crystal & symmetry & case & theory & remark & result \\
\hline
amorphous phase of In-Ga-Zn-O with 2:1:1 cation stoichiometry & - & In atom (neighbours O at 2.11, 2.17, 2.17, 2.18 and 2.21 Å; nearest metal Ga at 3.11 Å; 2.64 Å from the defect) at an O vacancy with one H 3.4 Å away (charge 0; as H on metal; the missing O was bonded to 3 In and 1 Zn; the metals nearest to the vacant site are Ga at 1.7 Å, In at 1.8 Å, In at 2.3 Å, Zn at 2.9 Å and In at 3.6 Å) & HSE06 on r2SCAN geometries & not checked against measurements; a learned potential made the glass; this method's Ga and In couplings were 30 to 70% too small in two measured radicals; the isotropic part lacks core polarization; this form is never the stable one in HSE06 & ¹¹⁵In hyperfine tensor average (A$_{xx}$ + A$_{yy}$ + A$_{zz}$)/3 125 MHz; ¹¹⁵In HFCC (smallest-magnitude principal component) 121 MHz; intermediate-magnitude principal value of the ¹¹⁵In hyperfine tensor 121 MHz; principal hyperfine parameter A$_{ii}$ of ¹¹⁵In (largest in magnitude) 133 MHz \\
zinc-blende SiGe & F-43m & interstitial vanadium (V, which isn't a vacancy), an ordered alloy, charge +1, spin 2, about Td symmetry, nucleus: Ge with 4 Si at 2.40 Å, 6.21 Å from the atom with the most spin, mean of 24 alike & r2SCAN on HSE06 geometries & the ground state is unsure; a mean over unlike nuclei or directions & net unpaired spin inside the atomic Voronoi polyhedron 0.005 electrons \\
α-quartz silica & - & hydrogen–vacancy complex (H$_\text{i}$–Vac$_\text{Si}$), total magnetization (μB): 1 for q = 0, 0 for q = -1, metastable minimum for q = -1 & HISS & other motions may carry the capture; one vibration describes it poorly; such barriers missed their lab check, and real ones can be far lower & electron capture barrier from Marcus theory (initial charge state 0) 0.41 eV \\
molybdenum phosphide & P-6m2 & O$_\text{i}$ migration, fastest diffusion direction, nearly isotropic, p(O$_{2}$) = 1 bar, assuming a dilute solution and no compound formation & PBEsol + harmonic transition-state theory on rescaled r2SCAN geometries and vibrations & not checked against measurements & base-10 logarithm of the permeability in atoms per meter per second at 100 °C -16.6; base-10 logarithm of the permeability in atoms per meter per second at 400 °C -1.1; base-10 logarithm of the permeability in atoms per meter per second at 800 °C 6.2 \\
initially bare Mo(100), then modified (added N: 5.1 per nm²) & - & recoil ejection of Mo from the surface, kick along the outward normal to the Mo atom, which has 9 Mo-Mo and 2 Mo-N bonds to the surface and lies 0.44 Å below the highest atom, 0.79 nm² cell at 0 K, one trajectory after a recoil of 7.589 eV & r2SCAN molecular dynamics & - & mag. moment on the Mo (atomic spheres, 14.81 fs) 1.74 μB; mag. moment on the Mo (atomic spheres, 28.15 fs) 3.01 μB; mag. moment on the Mo (atomic spheres, 47.8 fs) 3.73 μB; mag. moment on the Mo (atomic spheres, 70.25 fs) 4.13 μB; mag. moment on the Mo (atomic spheres, 98.32 fs) 4.36 μB; mag. moment on the Mo (atomic spheres, 137.62 fs) 4.46 μB \\
amorphous In-Ga-Zn oxide (In:Ga:Zn = 2:3:1) & - & 12 Zn atoms, defect-free, quenched sample 6 & r2SCAN & not checked against measurements; a learned potential made the glass & initial-state Zn 1s core-level shift (CLS) from the mean binding energy of all Zn sites, averaged over the 9 with 4 O nearest neighbours -0.01 eV \\
N$_{2}$O* → NO* + N* on Rh(111) precovered with 3.0 CH$_{2}$CHCH$_{2}$/nm² & - & A = 1.01 nm² & RPBE//rev-vdW-DF2 & the reactant is unbound in this method, so this means little & transition-state energy relative to the adsorbed reactant 0.37 eV \\
a regular Si-Si bond near the interface of SiO2 on Si0.75Ge0.25(001) strained to Si & - & 1.6 Å into the Si0.75Ge0.25 from interface 1, at a site bonded to 1 O + 3 Si & HSE06 & one site in one model & shortest distance across the site, Si-Si (charge state +1) 2.71 Å \\
Al$_{2}$O$_{3}$ film on (0001)-oriented 4H-SiC & - & O atom (bonded to 1 C at 1.49 Å and 2 Al at 1.75 to 2.17 Å; 2.1 Å from the defect's centre; 0.6 Å into the amorphous Al2O3 from the interface at the C face (000-1) of 4H-SiC) at an O vacancy (charge +2; 1.8 Å into the amorphous Al2O3 from the interface at the C face (000-1) of 4H-SiC) in a stack & r2SCAN ΔSCF on HSE06 geometries & atoms' shifts narrowly missed their lab check; one small model of the interface; includes a wider rearrangement of the stack; atoms move off their sites & O 1s core-level shift relative to the same atom in the defect-free structure 1.39 eV \\
bare TiN(100) & - & Cl atom (in Cl3Si; bonded to Si; one of 2 alike) of the adsorbed product of the step Si2Cl6 → SiCl3* + SiCl3* (SiCl3 = trichlorosilyl), coverage 0.86 per nm² & RPBE ΔSCF on r2SCAN+rVV10 geometries & its lab check passed, but had no case like this; the product may have lower forms; a charge-transfer final state, so the main line may lie higher & Cl 2p3/2 binding energy (referenced to the Fermi level, calibrated to one measured line) 199.82 eV \\
clean m-HfO$_{2}$(001) & - & surface Hf atom (bonded to 5 O, and to N of the adsorbate; 0.8 Å below the adsorbate-free surface's top heavy atom) beside reacted SiH(NMe2)3 (split into C4H13N2Si (on Hf and O) and C2H6N (on Hf)), adsorbate coverage of 0.95 per nm² & r2SCAN ΔSCF on r2SCAN+rVV10 geometries & its lab check passed, but had no case like this; the surface is metastable, as it has a lower form; other products may be lower; less sure for a transition metal in a compound & E$_{B}$(Hf 4f7/2) − E$_{B}$(substrate Hf 4f7/2) -0.20 eV; ΔBE_initial(Hf 4f7/2) vs. substrate peak -0.20 eV; screening component of the substrate-referenced hafnium 4f7/2 binding-energy shift 0.00 eV \\
VN/Zn$_{0.67}$Mg$_{0.33}$O/VN stack in short circuit ((0001)-oriented wurtzite film, N-terminated (111) electrodes) & - & 8 cation layers thick, ordered alloy with minority cations in zigzag chains, rock-salt VN strained to match the film, abrupt interfaces, single domain & r2SCAN+rVV10 & not checked against measurements; an electrode reconstructed & fraction of the bulk out-of-plane polarization retained at the center of the film 101 % \\